formula; space group; case; theory; remark; result
baddeleyite (O₂Zr); -; nearest-neighbor Ti_Zr–Ca_Zr pair, charge -1, spin 1/2, about C1 symmetry, nucleus: O with 3 Zr at 2.16 to 2.20 Å and 1 O at 2.17 Å, with the most spin; HSE06; this charge is never the stable one; "isotropic ¹⁷O hyperfine coupling a -68.7 MHz; axial ¹⁷O hyperfine coupling b (A∥ = a + 2b) -93.8 MHz; quadrupole coupling eQVzz/h of ¹⁷O -9.05 MHz; field-gradient asymmetry η 0.12; net spin on the atom (in its Voronoi cell) 0.585 electrons; net s spin on the atom (in its PAW sphere) 0.012 electrons"
HfZrO4; Pc; La on Zr's site next to interstitial H, polar orthorhombic phase, Hf and Zr in alternate (001) planes, charge -1, spin 1/2, about C1 symmetry, nucleus: O with 2 Hf at 2.13 to 2.19 Å and 2 Zr at 2.14 to 2.18 Å, 2.18 Å from the atom with the most spin; r2SCAN on HSE06 geometries; "this charge is never the stable one; in a test radical the isotropic part was over 25% off the all-electron value"; "isotropic ¹⁷O hyperfine coupling a -6.80 MHz; axial ¹⁷O hyperfine coupling b (A∥ = a + 2b) -6.22 MHz"
alpha-Al₂O₃; R3̄c; nearest-neighbor Cl_O–Ca_Al pair, charge +1, spin 1/2, about C1 symmetry, nucleus: O with 4 Al at 1.84 to 1.98 Å, 2.76 Å from the atom with the most spin; HSE06; -; "isotropic ¹⁷O hyperfine coupling a -3.92 MHz; axial ¹⁷O hyperfine coupling b (A∥ = a + 2b) -4.34 MHz; quadrupole coupling eQVzz/h of ¹⁷O 2.24 MHz; field-gradient asymmetry η 0.58; net spin on the atom (in its Voronoi cell) 0.023 electrons; net s spin on the atom (in its PAW sphere) 0.001 electrons"
m-HfO₂; -; nearest-neighbor Ti_Hf–N_O pair, charge 0, spin 1/2, on the O site with 3 Hf at a mean 2.08 Å, about C1 symmetry, nucleus: O with 1 Ti at 1.87 Å and 2 Hf at 2.12 to 2.19 Å, 2.65 Å from the atom with the most spin; r2SCAN on HSE06 geometries; "this charge is never the stable one; in a test radical the isotropic part was over 25% off the all-electron value"; "isotropic ¹⁷O hyperfine coupling a -16.9 MHz; axial ¹⁷O hyperfine coupling b (A∥ = a + 2b) -10.5 MHz"
β-Ga2O3; C2/m; Hf on Ga's site next to interstitial O, charge 0, spin 1/2, on the Ga site with 6 O at a mean 2.00 Å, about C1 symmetry, nucleus: O with 2 Ga at 1.86 to 1.92 Å, 1 Hf at 2.05 Å and 1 O at 2.05 Å, 2.05 Å from the atom with the most spin; DD-PBE0 on HSE06 geometries; this charge is never the stable one; "isotropic ¹⁷O hyperfine coupling a -53.3 MHz; axial ¹⁷O hyperfine coupling b (A∥ = a + 2b) -46.2 MHz; quadrupole coupling eQVzz/h of ¹⁷O -2.47 MHz; net spin on the atom (in its Voronoi cell) 0.253 electrons"